Simulation summary

When monoclinic Sr2YNpO6 (strontium yttrium neptunium oxide) (space group P2_1/c, #14) is calculated with r2SCAN shifted to the HSE06 gap, the refractive index at long wavelengths is 1.93, the electronic permittivity is 3.71, the refractive index at 589 nm is 1.96, the birefringence at long wavelengths is 0.021, the birefringence at 589 nm is 0.024 and the Abbe number is 39.
We ran r2SCAN shifted to the HSE06 gap on K2Th(AsO4)2 (space group P21/c) and found that its refractive index at long wavelengths is 1.73, its electronic permittivity is 3.00, its refractive index at 589 nm is 1.75, its birefringence at long wavelengths is 0.026, its birefringence at 589 nm is 0.028 and its Abbe number is 53.
When Zn2MnTe3 (space group Cc) is calculated with r2SCAN+rVV10 shifted to the HSE06 gap, the refractive index at long wavelengths is 2.67, the electronic permittivity is 7.11, the refractive index at 589 nm is 2.93, the birefringence at long wavelengths is 0.012, the birefringence at 589 nm is 0.020 and the onset of direct absorption at 1 per μm is 2.79 eV.
We ran r2SCAN+rVV10 shifted to the HSE06 gap on cubic Au3NbTe4 (gold niobium telluride) (space group P-43m, #215) and found that its refractive index at long wavelengths is 3.28, its electronic permittivity is 10.8, its refractive index at 589 nm is 4.49, its onset of direct absorption at 1 per μm is 1.94 eV, its theoretical onset above band gap is 0.36 eV and its onset of direct absorption at 10 per μm is 2.02 eV.
We ran r2SCAN shifted to the HSE06 gap on monoclinic SbO2F (space group C2/c, #15) and found that its refractive index at long wavelengths is 1.86, its electronic permittivity is 3.45, its refractive index at 589 nm is 1.90, its birefringence at long wavelengths is 0.216, its birefringence at 589 nm is 0.253 and its Abbe number is 23.
When orthorhombic Ba5B3O9CN (space group C222_1, #20) is calculated with r2SCAN shifted to the HSE06 gap, the refractive index at long wavelengths is 1.73, the electronic permittivity is 3.00, the refractive index at 589 nm is 1.75, the birefringence at long wavelengths is 0.031, the birefringence at 589 nm is 0.033 and the Abbe number is 53.
When Sr2CoO2Cl2 (space group I4/mmm) is calculated with r2SCAN+U shifted to the HSE06 gap, the refractive index at long wavelengths is 1.86, the electronic permittivity is 3.46, the refractive index at 589 nm is 1.89, the birefringence at long wavelengths is 0.029, the birefringence at 589 nm is 0.038 and the Abbe number is 38.
When PrIn2Cl5 (space group Pnma) is calculated with r2SCAN+rVV10 shifted to the HSE06 gap, the refractive index at long wavelengths is 2.11, the electronic permittivity is 4.47, the refractive index at 589 nm is 2.21, the birefringence at long wavelengths is 0.034, the birefringence at 589 nm is 0.038 and the Abbe number is 15.
When trigonal RbTlCaCl6 (rubidium thallium calcium chloride) (space group P312, #149) is calculated with r2SCAN+rVV10 shifted to the HSE06 gap, the refractive index at long wavelengths is 1.72, the electronic permittivity is 2.94, the refractive index at 589 nm is 1.76, the birefringence at long wavelengths is 0.017, the birefringence at 589 nm is 0.021 and the Abbe number is 22.
We ran r2SCAN+U shifted to the HSE06 gap on tetragonal MnRbCl2F (space group P4/mmm, #123) and found that its refractive index at long wavelengths is 1.68, its electronic permittivity is 2.81, its refractive index at 589 nm is 1.70, its birefringence at long wavelengths is 0.079, its birefringence at 589 nm is 0.086 and its Abbe number is 46.
When tetragonal FrBa2Cr2F11 (francium barium chromium fluoride) (space group I4/mmm, #139) is calculated with r2SCAN+U shifted to the HSE06 gap, the refractive index at long wavelengths is 1.51, the electronic permittivity is 2.29, the refractive index at 589 nm is 1.52, the birefringence at long wavelengths is 0.006, the birefringence at 589 nm is 0.006 and the Abbe number is 79.
When orthorhombic K5CsO2I2 (space group Cmmm, #65) is calculated with r2SCAN+rVV10 shifted to the HSE06 gap, the refractive index at long wavelengths is 1.75, the electronic permittivity is 3.06, the refractive index at 589 nm is 1.84, the birefringence at long wavelengths is 0.030, the birefringence at 589 nm is 0.083 and the onset of direct absorption at 1 per μm is 2.33 eV.
We ran r2SCAN+rVV10 shifted to the HSE06 gap on C44H26 (space group P-1) and found that its refractive index at long wavelengths is 2.12, its electronic permittivity is 4.51, its refractive index at 589 nm is 2.43, its birefringence at long wavelengths is 0.851, its birefringence at 589 nm is 1.384 and its onset of direct absorption at 1 per μm is 2.46 eV.
We ran r2SCAN shifted to the HSE06 gap on NaAu(SO4)2 (space group P21/c) and found that its refractive index at long wavelengths is 1.81, its electronic permittivity is 3.29, its refractive index at 589 nm is 1.88, its birefringence at long wavelengths is 0.312, its birefringence at 589 nm is 0.390 and its Abbe number is 14.
When monoclinic NaCuTiSe3 (sodium copper titanium selenide) (space group P2_1/m, #11) is calculated with r2SCAN shifted to the HSE06 gap, the refractive index at long wavelengths is 3.27, the electronic permittivity is 10.7, the refractive index at 589 nm is 3.33, the birefringence at long wavelengths is 0.832, the birefringence at 589 nm is 0.610 and the onset of direct absorption at 1 per μm is 0.86 eV.
We ran r2SCAN+U shifted to the HSE06 gap on monoclinic ZnCoF5 (zinc cobalt fluoride) (space group P2_1/c, #14) and found that its refractive index at long wavelengths is 1.61, its electronic permittivity is 2.59, its refractive index at 589 nm is 1.64, its birefringence at long wavelengths is 0.095, its birefringence at 589 nm is 0.110 and its Abbe number is 26.
We ran r2SCAN+rVV10 shifted to the HSE06 gap on tetragonal KTl2VSe4 (potassium thallium vanadium selenide) (space group I-42m, #121) and found that its refractive index at long wavelengths is 2.78, its electronic permittivity is 7.72, its refractive index at 589 nm is 3.36, its birefringence at long wavelengths is 0.362, its birefringence at 589 nm is 0.705 and its onset of direct absorption at 1 per μm is 2.22 eV.
When trigonal Ba-Ca-Bi compound Ba2CaBi2 (space group P-3m1, #164) is calculated with r2SCAN+rVV10 shifted to the HSE06 gap, the refractive index at long wavelengths is 3.32, the electronic permittivity is 11.1, the refractive index at 589 nm is 3.83, the birefringence at long wavelengths is 0.035, the birefringence at 589 nm is 0.266 and the onset of direct absorption at 1 per μm is 1.10 eV.
When monoclinic CuV2O10P2 (space group P2_1/c, #14) is calculated with r2SCAN+U shifted to the HSE06 gap, the refractive index at long wavelengths is 1.91, the electronic permittivity is 3.64, the refractive index at 589 nm is 1.97, the birefringence at long wavelengths is 0.211, the birefringence at 589 nm is 0.231 and the Abbe number is 13.
We ran r2SCAN shifted to the HSE06 gap+SOC on orthorhombic LaBiO3 (lanthanum bismuth oxide) (space group Pnma, #62) and found that its refractive index at long wavelengths is 2.21, its electronic permittivity is 4.87, its refractive index at 589 nm is 2.29, its birefringence at long wavelengths is 0.091, its birefringence at 589 nm is 0.105 and its Abbe number is 19.
When C13H14O2S2 (space group P-1) is calculated with r2SCAN+rVV10 shifted to the HSE06 gap, the refractive index at long wavelengths is 1.85, the electronic permittivity is 3.44, the refractive index at 589 nm is 1.93, the birefringence at long wavelengths is 0.183, the birefringence at 589 nm is 0.229 and the Abbe number is 13.
We ran r2SCAN shifted to the HSE06 gap+SOC on CsCl-type AuCs (space group Pm-3m, #221) and found that its refractive index at long wavelengths is 2.47, its electronic permittivity is 6.12, its refractive index at 589 nm is 3.08, its onset of direct absorption at 1 per μm is 1.60 eV, its theoretical onset above band gap is 0.47 eV and its onset of direct absorption at 10 per μm is 2.22 eV.
When C10H8CaCuO11 (space group C2/c) is calculated with r2SCAN+rVV10 shifted to the HSE06 gap, the refractive index at long wavelengths is 1.66, the electronic permittivity is 2.74, the refractive index at 589 nm is 1.68, the birefringence at long wavelengths is 0.189, the birefringence at 589 nm is 0.207 and the Abbe number is 34.
We ran r2SCAN+rVV10 shifted to the HSE06 gap on orthorhombic Ce2SeS2 (space group Immm, #71) and found that its refractive index at long wavelengths is 2.13, its electronic permittivity is 4.56, its refractive index at 589 nm is 2.21, its birefringence at long wavelengths is 0.076, its birefringence at 589 nm is 0.082 and its Abbe number is 20.
We ran r2SCAN shifted to the HSE06 gap+SOC on tetragonal ordered NaI0.8Br0.2 (space group I4/mmm, #139) and found that its refractive index at long wavelengths is 1.82, its electronic permittivity is 3.31, its refractive index at 589 nm is 1.87, its birefringence at long wavelengths is 0.001, its birefringence at 589 nm is 0.001 and its Abbe number is 26.
We ran r2SCAN+U shifted to the HSE06 gap on monoclinic VLiP2O7 (space group P2_1, #4) and found that its refractive index at long wavelengths is 1.66, its electronic permittivity is 2.75, its refractive index at 589 nm is 1.68, its birefringence at long wavelengths is 0.040, its birefringence at 589 nm is 0.047 and its Abbe number is 38.
When monoclinic Sr6Sn2O (strontium tin oxide) (space group P2_1/c, #14) is calculated with r2SCAN shifted to the HSE06 gap, the refractive index at long wavelengths is 3.80, the electronic permittivity is 14.4, the refractive index at 589 nm is 3.81, the birefringence at long wavelengths is 0.030, the birefringence at 589 nm is 0.198 and the onset of direct absorption at 1 per μm is 0.72 eV.
We ran r2SCAN+U shifted to the HSE06 gap on RaNi2F6 (space group P-31m) and found that its refractive index at long wavelengths is 1.50, its electronic permittivity is 2.26, its refractive index at 589 nm is 1.51, its birefringence at long wavelengths is 0.000, its birefringence at 589 nm is 0.000 and its Abbe number is 78.
When monoclinic AgBeF3 (silver beryllium fluoride) (space group C2/c, #15) is calculated with r2SCAN shifted to the HSE06 gap, the refractive index at long wavelengths is 1.53, the electronic permittivity is 2.33, the refractive index at 589 nm is 1.54, the birefringence at long wavelengths is 0.034, the birefringence at 589 nm is 0.037 and the Abbe number is 65.
We ran r2SCAN+rVV10 shifted to the HSE06 gap on triclinic C14H14O6 (space group P-1, #2) and found that its refractive index at long wavelengths is 1.80, its electronic permittivity is 3.23, its refractive index at 589 nm is 1.92, its birefringence at long wavelengths is 0.451, its birefringence at 589 nm is 0.625 and its onset of direct absorption at 1 per μm is 2.60 eV.
When monoclinic C7H7N5S (space group C2/c, #15) is calculated with r2SCAN+rVV10 shifted to the HSE06 gap, the refractive index at long wavelengths is 1.89, the electronic permittivity is 3.58, the refractive index at 589 nm is 1.98, the birefringence at long wavelengths is 0.540, the birefringence at 589 nm is 0.656 and the Abbe number is 12.
We ran r2SCAN shifted to the HSE06 gap on cubic SrN2O6 (space group Pa-3, #205) and found that its refractive index at long wavelengths is 1.64, its electronic permittivity is 2.69, its refractive index at 589 nm is 1.66, its Abbe number is 41, its onset of direct absorption at 1 per μm is 5.88 eV and its theoretical onset above band gap is 0.00 eV. Experimentally, SrN2O6 (Pa-3) has a refractive index of 1.586 (single crystal, at 589 nm) and an electronic permittivity of 2.46.